Crystal & Symmetry & Case & Method & Remark & Result \\
\hline
the gas-phase ion-pair formation e⁻ + InMe2(SiH3) → InMe(SiH3)⁺ + CH3⁻ + e⁻ & - & - & CCSD(T)//ωB97X-D3(BJ) & not checked against measurements & thermodynamic threshold energy at 0 K 8.54 eV \\
c-boron nitride & - & Y incorporated on the B sublattice (Y_B) & r2SCAN & - & minimum Y–N interatomic distance in charge state +1 1.95 Å; Y displacement from the ideal lattice site, charge state +1 0.14 Å \\
dimerized Si(100)-(2×1) surface saturated with one Cl atom per dimer atom & - & reaction HfCl4 → HfCl4 (which only trades Cl with the surface, and is left with no bond to it), surface cell area 1.18 nm² & r2SCAN+rVV10 & not checked against measurements; a product has no bond to the surface, and might desorb & ΔE, separated reactants → adsorbed products -0.33 eV \\
amorphous Si2N2O with 1.7 NH2, 3.4 OH and 3.4 NH per nm² & - & etch step (*NH)2(*O)Si(OH) + HCl(g) → (*NH)(*O)SiCl(OH) + *NH2 (HCl breaking the Si-N back bond), at the Si that starts bonded to O at 1.62, O at 1.66, N at 1.70 and N at 1.73 Å, whose 1.73 Å bond breaks, 1.18 nm² cell & rev-vdW-DF2//r2SCAN+rVV10 & r2SCAN+rVV10 missed its lab check on barriers; a higher saddle may lie on the way; its edge-sharing tetrahedra may be unusually reactive; one patch of a glass that a learned potential made; one site of one small amorphous model; the saddle covers only a later part of the step; the saddle covers only part of the step; the surface is metastable, as it has a lower form & reverse activation barrier 0.54 eV \\
Ir & Fm-3m & free-standing 0.77 nm thick (100) film, 4 atomic layers, with 6.7 H atoms/nm² adsorbed in an ordered layer on the top face, 300 K, current along [001] & PBEsol on rescaled r2SCAN geometries & not checked against measurements & ballistic conductance per unit width 17.6 G₀/nm; area-specific ballistic conductance G_bal/A 1.78 ×10¹⁵ S/m²; specific ballistic conductance (G/A) divided by its bulk value 0.866; conductivity normalised by its bulk value at the same constant τ 0.541; ballistic conductance normalised by that of the bare film for the same transport direction 0.795 \\
zinc telluride (ZnTe) & F4̄3m, no. 216 & coherent twin boundary on (111), rotational twin, 3% compressive strain normal to the plane, including the work against the corresponding constant stress, periodic images 34 Å apart & HSE06 on r2SCAN geometries & not checked against measurements; a shift away from the gap comes only from the repetition & computed band gap reduction -0.015 eV; VBM shift relative to the perfect crystal -0.008 eV; E_CBM − E_CBM(perfect crystal) 0.007 eV \\
three-layer MoS₂/WS₂/MoS₂ vdW heterostack with stacking order AbA-BcB-CaC (lowest layer first) & - & stacking listed bottom to top, anions in uppercase, layers strained to a common in-plane lattice constant & r2SCAN+rVV10 & not checked against measurements & valence band maximum at the Γ point with respect to the top-surface vacuum level -5.532 eV; fraction of the VBM probability density in layer 1 from the bottom 14 %; fraction of the VBM probability density in layer 2 from the bottom 64 %; fraction of the VBM probability density in layer 3 from the bottom 22 %; K-point conduction-band minimum (CBM) measured from the upper-surface vacuum level -4.495 eV; contribution of layer 1 from the bottom to the conduction band minimum 100 % \\
gaseous Nb(NMe2)2⁻ & - & triplet, anion of: bis(dimethylamido)niobium & ωB97M-V//ωB97X-D3(BJ) & the singlet is spin-contaminated, so the true gap is probably about twice this & E(singlet) − E(triplet) 0.38 eV \\
Sn substituting for Al at the (101)[010] symmetric tilt grain boundary in θ-CuAl2 & - & one solute atom per 0.92 nm² & RPBE & not checked against measurements; a lower structure of the clean boundary exists & Rice-Wang ΔW_sep per solute, most favorable free-surface site on either side of the fracture (< 0 embrittling) -0.66 eV \\
nickel monoaluminide (NiAl) & Pm3̄m, no. 221 & free-standing 1.07 nm thick (111) film, 13-atomic-layer slab, Al termination on both surfaces, 300 K, current ∥ [12̄1] & RPBE on rescaled r2SCAN geometries & not checked against measurements & ballistic conductance per width G/W at -0.2 eV relative to the Fermi level 10.8 G₀/nm; ballistic conductance per width G/W at -0.1 eV relative to the Fermi level 10.2 G₀/nm; ballistic conductance per width G/W at +0.1 eV relative to the Fermi level 10.3 G₀/nm; ballistic conductance per width G/W at +0.2 eV relative to the Fermi level 11.2 G₀/nm \\
amorphous In-Ga-Zn oxide (In:Ga:Zn = 1:2:1) & - & O atom (bonded to 1 Ga and 2 Zn; 3.42 Å from the defect) at interstitial H (charge -1; as H on metal; nearest metals Zn at 1.6 Å, In at 2.2 Å, Ga at 2.2 Å, Ga at 3.3 Å and Zn at 3.6 Å) & HSE06 on r2SCAN geometries & such values missed their lab check; a learned potential made the glass; usually not the lowest form at this charge; includes a lasting rearrangement of the glass & ¹⁷O quadrupolar coupling constant C_Q 5.00 MHz \\
the reaction CFO* → CF* + O* on Co(0001) & - & - & RPBE//rev-vdW-DF2 & - & intrinsic activation energy of the surface step, from the adsorbed reactant 1.16 eV \\
intermetallic Hf₂Hg & I4/mmm, no. 139 & r2SCAN-relaxed structure & r2SCAN + Boltzmann transport with a constant mean free path & not checked against measurements; the lattice has imaginary phonons at 295 K in one or more functionals & transverse orbital magnetoresistance ratio averaged over three axes for field times mean free path of 100 T nm 0.79 %; transverse orbital magnetoresistance ratio averaged over three axes for field times mean free path of 1000 T nm 31 %; longitudinal orbital MR (three-axis average, field × mean free path = 100 T nm) 0.23 %; longitudinal orbital MR (three-axis average, field × mean free path = 1000 T nm) 7.8 % \\
monoclinic zirconium(IV) oxide & P2₁/c, no. 14 & Te incorporated on the O sublattice (Te_O), O site surrounded by 3 Zr atoms averaging 2.09 Å away, m_tot(q = +3) = 1 μB, m_tot(q = +2) = 0 μB, q = +3 not in its ground-state configuration & DD-r2SCAN & it has rearranged away from the named sites; one charge is never the lowest (negative U); such values missed their lab check & ΔE_rel at q = +3, initial geometry q = +2 0.91 eV; Huang–Rhys S of the final charge state +3 after a vertical transition at the geometry of charge state +2 22; ħΩ (charge +3, +3/+2 configuration coordinate) 34 meV; ΔE_rel at q = +2, initial geometry q = +3 0.99 eV; Huang–Rhys S of the final charge state +2 after a vertical transition at the geometry of charge state +3 24; ħΩ (charge +2, +3/+2 configuration coordinate) 35 meV \\
cubic yttrium sesquioxide & - & Cl incorporated on the O sublattice (Cl_O), lowest-energy configuration for each charge state & r2SCAN & the supercell may bias an open shell's anisotropy; not checked against measurements & lowest principal value of the defect elastic dipole, q = -1, Fermi energy at the valence-band maximum (expansion positive) 11.0 eV; intermediate principal component of the defect elastic dipole in charge state -1, Fermi energy at the valence-band maximum, positive for a defect that expands the host 14.4 eV; P_max(q = -1, EF = E_VBM), largest eigenvalue of the elastic dipole tensor (positive = expansion) 21.2 eV \\
Ru(0001) surface with a monolayer of hydrogen adsorbed at fcc hollow sites & - & C atom (bonded to 3 H and C; one of 2 alike) of intact adsorbed 3-hexyne, surface concentration Γ = 0.99 nm⁻² & PBEsol ΔSCF on r2SCAN+rVV10 geometries & its lab check passed, but had no case like this; at best metastable, as a reacted form is lower; a bond of the surface opens & C 1s core-electron binding energy (CEBE) from EF on a scale anchored to one measured line 284.59 eV \\
elemental rhodium (Rh) & - & migration of the Ru_Rh–v_Rh pair, path: the lowest for long-range travel & RPBE & a rival form or path lies close; the same calculation in PBEsol missed its lab check & pressure derivative of the migration barrier, dE_m/dP 3.5 Å^3; rate of change of the diffusion barrier with equibiaxial tensile strain in the (111) plane, lowest value over orientations -92 meV/%; highest slope of migration energy vs. tensile biaxial strain in the (111) plane among hop orientations -65 meV/%; min. dE_m/dε over orientations (uniaxial stress ∥ [100], tensile ε > 0) -118 meV/%; maximum strain derivative of the migration barrier over orientations, uniaxial stress along [100] (tensile strain positive) 27 meV/% \\
(benzene)(1,3-cyclohexadiene)ruthenium adsorbed on Mo(110), with half a layer of O in threefold hollows (2×1) & - & adsorbed as the whole molecule, 0.89 per square nanometre & r2SCAN+rVV10 & partly dissociated, with a bond stretched by over 18%; at best metastable, as a reacted form is lower in r2SCAN+rVV10 & E_def(surface) 0.43 eV; deformation energy of the adsorbate 3.53 eV; ΔE_int of the deformed adsorbate and slab -5.05 eV; dispersion component of the adsorption energy from the nonlocal correlation functional -1.10 eV \\
amorphous SiO₂ surface with 4.1 OH groups per nm² & - & band of the Si-H stretch of SiH3 bonded to O (the lower in wavenumber of 2 such; one mode per cell) at the reacting site after the step O-H* + SiH3(NiPr2) → O-SiH3* + HNiPr2, 1.5 nm² surface cell & r2SCAN+rVV10 & such values missed their lab check in r2SCAN+rVV10; one small patch, and a learned potential made the glass; the product may have lower forms & harmonic frequency 2169 1/cm; Morse-estimated fundamental ν01 2093 1/cm; vibrational wavenumber in the harmonic approximation with hydrogen exchanged for deuterium 1557 1/cm \\
the gas-phase reaction ZnH(NEtMe) → Zn(NEtMe) + H & - & - & PBE0-D3(BJ) & - & enthalpy of bond dissociation at 298 K 328.0 kJ mol⁻¹; reaction entropy at a temperature of 298 K and a pressure of 1 bar 120 J/(mol K) \\
zinc blende aluminum monophosphide & - & C incorporated on the Al sublattice (C_Al), defects of charge +1, ignoring scattering from mobile carriers & r2SCAN + T-matrix and Boltzmann transport & this method missed its lab check on dopants that give free carriers; the defect's scattering is probably a little low & n_defect for a 10% reduction in κL at room temperature 1.1e+19 cm⁻³; n_defect for a 50% reduction in κL at room temperature 2e+20 cm⁻³ \\
elementary step CH₃C* + * → CH₂C* + H* on Mo₃Si(110) with Si termination & - & - & harmonic transition-state theory on RPBE//rev-vdW-DF2 & - & log10 of the forward rate constant in s⁻¹ at 200 °C 5.9; log10 of the forward rate constant in s⁻¹ at 300 °C 7.0; log10 of the forward rate constant in s⁻¹ at 400 °C 7.8; log10 of the reverse rate constant in s⁻¹ at 300 °C, per site at unit coverages 11.1 \\
bare amorphous HfO₂ surface & - & aniline adsorbed, surface cell area 1.19 nm² & transition-state theory on r2SCAN+rVV10 & one patch of a glass that a learned potential made & Arrhenius activation energy for molecular desorption (250 °C) 2.00 eV; log10(A_des / s⁻¹) for molecular desorption at 250 °C 18.2; 150 °C rate constant for desorption as the intact molecule, as log10(k/s⁻¹) -5.7; 250 °C rate constant for desorption as the intact molecule, as log10(k/s⁻¹) -1.1; 350 °C rate constant for desorption as the intact molecule, as log10(k/s⁻¹) 1.9; 450 °C rate constant for desorption as the intact molecule, as log10(k/s⁻¹) 4.2 \\
zinc monoxide (ZnO) & - & Zn vacancy defect neighboring F incorporated on the O sublattice (v_Zn–F_O), lowest-energy configuration for each charge state & DD-r2SCAN & not checked against measurements & lowest principal value of the defect elastic dipole, q = +1, Fermi energy at the valence-band maximum (expansion positive) 6.5 eV; intermediate principal component of the defect elastic dipole in charge state +1, Fermi energy at the valence-band maximum, positive for a defect that expands the host 8.6 eV; P_max(q = +1, EF = E_VBM), largest eigenvalue of the elastic dipole tensor (positive = expansion) 9.6 eV \\